YCuP [I41md] by MACE-MPA-0 (machine-learned potential) -> E$_{form}$ -1.00 eV per atom
La$_{3}$Ga$_{4}$ [Immm] by HSE06 hybrid DFT -> E$_{form}$ -0.75 eV per atom
ordered Hf$_{0.2}$Ti$_{0.8}$N [I4/mmm] by AM05 (remark: doubtful: it includes the strain energy of another functional's geometry) -> E$_{form}$ -2.03 eV per atom
Mg$_{2}$YSc$_{3}$Pd$_{6}$ [I4mm] by r2SCAN meta-GGA -> E$_{form}$ -0.85 eV per atom